ScNbC2 (space group R-3m, no. 166), (11-20) facet, 9.6 Å thick film / PBE / specific surface energy 2.9 J/m²
rock-salt aluminum nitride, (110) facet, 5.7 Å thick film / SCAN / CBM depth below vacuum 3.6 eV; vs lab value: AlN (phase not stated): electron affinity = 1.9 eV (clean surface, approximate)
WGeSi (space group P4/mmm, no. 123) / PBEsol / DOS within ~0.2 eV of EF 0.185 states/eV per atom
PtNiSi2 (space group Pmc21), (010) surface, 17.4 Å film / PBE (remark: doubtful: it includes the strain energy of another functional's geometry) / specific surface energy 2.0 J/m²